With r2SCAN+rVV10, we obtain for Cu6NbTe8W (P-4m2) a 5s-projected electron count per Te site in the occupied bands of 1.8, an occupied Te 5s band center relative to the Fermi level of -12.49 eV, a 5p-projected electron count per Te site in the occupied bands of 4.4 and an occupied Te 5p band center relative to the Fermi level of -4.14 eV. With DFT-r2SCAN, we obtain for Heusler Au2InZr a 5p-projected electron count per In site in the occupied bands of 2.6 and an occupied In 5p band center relative to the Fermi level of -3.86 eV. With r2SCAN+rVV10, we obtain for P2RbSe7Zr (C2) a 4p-projected electron count per Rb site in the occupied bands of 6.0, an occupied Rb 4p band center relative to the Fermi level of -12.11 eV, a 4d-projected electron count per Zr site in the occupied bands of 2.7, an occupied Zr 4d band center relative to the Fermi level of -3.46 eV, a 3p-projected electron count per P site in the occupied bands of 2.9 and a 4p-projected electron count per Se site in the occupied bands of 4.4. With DFT-r2SCAN, we obtain for VCrMnSi (F-43m) a 3p-projected electron count per Si site in the occupied bands of 3.1 and an occupied Si 3p band center relative to the Fermi level of -4.57 eV. Calculations on Cu3PdSr3 (C2/m) with DFT-r2SCAN yield a 4d-projected electron count per Pd site in the occupied bands of 9.7, an occupied Pd 4d band center relative to the Fermi level of -2.84 eV, a 3d-projected electron count per Cu site in the occupied bands of 9.9 and an occupied Cu 3d band center relative to the Fermi level of -2.82 eV. Calculations on Ti2MnCoPt2Al2 (P-4m2) with DFT-r2SCAN yield a 3d-projected electron count per Ti site in the occupied bands of 2.9, an occupied Ti 3d band center relative to the Fermi level of -2.95 eV, a 3d-projected electron count per Mn site in the occupied bands of 6.1, an occupied Mn 3d band center relative to the Fermi level of -1.62 eV, a 3d-projected electron count per Co site in the occupied bands of 7.8 and an occupied Co 3d band center relative to the Fermi level of -2.64 eV. With r2SCAN+rVV10, we obtain for C20H20N4 (P-1) a 2p-projected electron count per C site in the occupied bands of 2.8, an occupied C 2p band centre relative to the VBM of -5.30 eV, a 1s-projected electron count per H site in the occupied bands of 0.7, an occupied H 1s band centre relative to the VBM of -5.72 eV, a 2p-projected electron count per N site in the occupied bands of 3.5 and an occupied N 2p band centre relative to the VBM of -3.74 eV. Calculations on Zr3Ni2Pt2As4 (Pm) with DFT-r2SCAN yield a 4d-projected electron count per Zr site in the occupied bands of 3.1, an occupied Zr 4d band center relative to the Fermi level of -3.13 eV, a 3d-projected electron count per Ni site in the occupied bands of 8.9, an occupied Ni 3d band center relative to the Fermi level of -2.38 eV, a 5d-projected electron count per Pt site in the occupied bands of 8.9 and an occupied Pt 5d band center relative to the Fermi level of -3.99 eV. With DFT-r2SCAN, we obtain for CoNi2Sc3 (P4/mmm) a 3d-projected electron count per Sc site in the occupied bands of 2.0, an occupied Sc 3d band center relative to the Fermi level of -2.10 eV, a 3d-projected electron count per Co site in the occupied bands of 7.9, an occupied Co 3d band center relative to the Fermi level of -1.99 eV, a 3d-projected electron count per Ni site in the occupied bands of 8.9 and an occupied Ni 3d band center relative to the Fermi level of -2.17 eV. Calculations on HgMo6S8 (R-3) with DFT-r2SCAN yield a 5d-projected electron count per Hg site in the occupied bands of 9.9, an occupied Hg 5d band center relative to the Fermi level of -7.48 eV, a 4d-projected electron count per Mo site in the occupied bands of 5.2, an occupied Mo 4d band center relative to the Fermi level of -2.78 eV, a 3p-projected electron count per S site in the occupied bands of 4.5 and an occupied S 3p band center relative to the Fermi level of -4.03 eV. With DFT-r2SCAN, we obtain for terbium trialuminide (R-3m) a 5d-projected electron count per Tb site in the occupied bands of 2.6, an occupied Tb 5d band center relative to the Fermi level of -2.27 eV, a 3p-projected electron count per Al site in the occupied bands of 2.0 and an occupied Al 3p band center relative to the Fermi level of -3.17 eV. With DFT-r2SCAN, we obtain for Ga5MnSc2 (I4/mmm) a 4p-projected electron count per Ga site in the occupied bands of 2.2 and an occupied Ga 4p band center relative to the Fermi level of -3.55 eV. With DFT-r2SCAN, we obtain for Sr2CuHfS5 (Cmc21) a 3d-projected electron count per Cu site in the occupied bands of 9.6, an occupied Cu 3d band center relative to the Fermi level of -2.39 eV, a 5d-projected electron count per Hf site in the occupied bands of 2.6, a 3p-projected electron count per S site in the occupied bands of 5.0 and an occupied S 3p band center relative to the Fermi level of -2.53 eV. Calculations on AlCuMg3RhY3 (P-6) with DFT-r2SCAN yield a 3p-projected electron count per Al site in the occupied bands of 2.8 and an occupied Al 3p band center relative to the Fermi level of -1.66 eV. With r2SCAN+rVV10, we obtain for Br12CoLa7 (R-3) a 4p-projected electron count per Br site in the occupied bands of 5.3 and an occupied Br 4p band centre relative to the VBM of -4.98 eV. Calculations on dibismuth tetroxide (Pmc21) with DFT-r2SCAN yield a 6s-projected electron count per Bi site in the occupied bands of 1.4, an occupied Bi 6s band centre relative to the VBM of -8.75 eV, a 6p-projected electron count per Bi site in the occupied bands of 1.2, an occupied Bi 6p band centre relative to the VBM of -3.85 eV, a 2p-projected electron count per O site in the occupied bands of 4.9 and an occupied O 2p band centre relative to the VBM of -2.45 eV. With r2SCAN+rVV10, we obtain for AcCa2PaSe6 (R3) a 4p-projected electron count per Se site in the occupied bands of 4.7 and an occupied Se 4p band centre relative to the VBM of -1.26 eV. With DFT-r2SCAN, we obtain for Pt9SbTi2 (P4/mmm) a 5p-projected electron count per Sb site in the occupied bands of 3.2 and an occupied Sb 5p band center relative to the Fermi level of -5.72 eV. With r2SCAN+rVV10, we obtain for C15H14N2 (Fdd2) a 2p-projected electron count per C site in the occupied bands of 2.8, an occupied C 2p band centre relative to the VBM of -5.62 eV, a 1s-projected electron count per H site in the occupied bands of 0.7, an occupied H 1s band centre relative to the VBM of -6.34 eV, a 2p-projected electron count per N site in the occupied bands of 3.3 and an occupied N 2p band centre relative to the VBM of -4.65 eV. Calculations on barium hexafluoroarsenate (P-1) with r2SCAN+rVV10 yield a 2p-projected electron count per F site in the occupied bands of 5.6 and an occupied F 2p band centre relative to the VBM of -1.73 eV. Calculations on Cs3F7Rh (P4/mbm) with DFT-r2SCAN yield a 5p-projected electron count per Cs site in the occupied bands of 5.9, an occupied Cs 5p band centre relative to the VBM of -5.94 eV, a 4d-projected electron count per Rh site in the occupied bands of 6.6, an occupied Rh 4d band centre relative to the VBM of -3.28 eV, a 2p-projected electron count per F site in the occupied bands of 5.6 and an occupied F 2p band centre relative to the VBM of -3.11 eV. With DFT-r2SCAN, we obtain for Ba2Ga5Ge3 (P-4m2) a 4s-projected electron count per Ge site in the occupied bands of 1.4, an occupied Ge 4s band center relative to the Fermi level of -8.66 eV, a 4p-projected electron count per Ge site in the occupied bands of 2.9 and an occupied Ge 4p band center relative to the Fermi level of -3.63 eV. With DFT-r2SCAN, we obtain for BaIn6La5 (P2/m) a 5s-projected electron count per In site in the occupied bands of 1.3, an occupied In 5s band center relative to the Fermi level of -5.28 eV, a 5p-projected electron count per In site in the occupied bands of 2.1 and an occupied In 5p band center relative to the Fermi level of -1.44 eV. With DFT-r2SCAN, we obtain for ordered Zr0.75Ti0.25O2 (I-42m) a 4d-projected electron count per Zr site in the occupied bands of 1.7, an occupied Zr 4d band centre relative to the VBM of -3.27 eV, a 3d-projected electron count per Ti site in the occupied bands of 2.0, an occupied Ti 3d band centre relative to the VBM of -2.92 eV, a 2p-projected electron count per O site in the occupied bands of 4.9 and an occupied O 2p band centre relative to the VBM of -2.28 eV. Calculations on AuBPt3 (R-3m) with DFT-r2SCAN yield a 5d-projected electron count per Pt site in the occupied bands of 8.9, an occupied Pt 5d band center relative to the Fermi level of -3.53 eV, a 5d-projected electron count per Au site in the occupied bands of 9.7, an occupied Au 5d band center relative to the Fermi level of -4.08 eV, a 2p-projected electron count per B site in the occupied bands of 2.4 and an occupied B 2p band center relative to the Fermi level of -5.59 eV. Calculations on BaSrCa6 (P-6m2) with DFT-r2SCAN yield a 5p-projected electron count per Ba site in the occupied bands of 6.0 and an occupied Ba 5p band center relative to the Fermi level of -14.40 eV. With DFT-r2SCAN, we obtain for CoRhTa2 (P4/mmm) a 5d-projected electron count per Ta site in the occupied bands of 4.0, an occupied Ta 5d band center relative to the Fermi level of -2.71 eV, a 3d-projected electron count per Co site in the occupied bands of 7.7, an occupied Co 3d band center relative to the Fermi level of -2.72 eV, a 4d-projected electron count per Rh site in the occupied bands of 8.2 and an occupied Rh 4d band center relative to the Fermi level of -3.19 eV. With r2SCAN+rVV10, we obtain for Br6K2PbTl (P21/c) a 3p-projected electron count per K site in the occupied bands of 6.0, an occupied K 3p band center relative to the Fermi level of -13.02 eV, a 6s-projected electron count per Tl site in the occupied bands of 1.6, an occupied Tl 6s band center relative to the Fermi level of -4.59 eV, a 6p-projected electron count per Tl site in the occupied bands of 1.2 and a 6s-projected electron count per Pb site in the occupied bands of 1.9. Calculations on Fe19Ge12 (C2) with DFT-r2SCAN yield a 3d-projected electron count per Fe site in the occupied bands of 6.8, an occupied Fe 3d band center relative to the Fermi level of -2.85 eV, a 4s-projected electron count per Ge site in the occupied bands of 1.5, an occupied Ge 4s band center relative to the Fermi level of -9.45 eV, a 4p-projected electron count per Ge site in the occupied bands of 3.1 and an occupied Ge 4p band center relative to the Fermi level of -4.12 eV. With DFT-r2SCAN, we obtain for Bi6O12Pb (R-3) a 6p-projected electron count per Bi site in the occupied bands of 1.3, an occupied Bi 6p band center relative to the Fermi level of -3.94 eV, a 2p-projected electron count per O site in the occupied bands of 5.0 and an occupied O 2p band center relative to the Fermi level of -2.70 eV. With DFT-r2SCAN, we obtain for Ge4PbSe5 (C2/m) a 4p-projected electron count per Se site in the occupied bands of 4.4 and an occupied Se 4p band centre relative to the VBM of -3.46 eV. With DFT-r2SCAN, we obtain for GaMoNi14 (P4/mmm) a 4d-projected electron count per Mo site in the occupied bands of 5.4, an occupied Mo 4d band center relative to the Fermi level of -3.55 eV, a 3d-projected electron count per Ni site in the occupied bands of 8.8, an occupied Ni 3d band center relative to the Fermi level of -2.23 eV, a 4s-projected electron count per Ga site in the occupied bands of 1.3 and an occupied Ga 4s band center relative to the Fermi level of -8.06 eV.